Simulation summary

Mg$_{3}$NiSc$_{4}$ (space group Im$\bar{3}$m, no. 229) by PET-OMAD-S (machine-learned potential) (remark: doubtful: the cell and its end members may not have kept one structure) → excess enthalpy over a mechanical mixture of Pm$\bar{3}$m MgSc and Pm$\bar{3}$m NiSc 97.26 meV atom⁻¹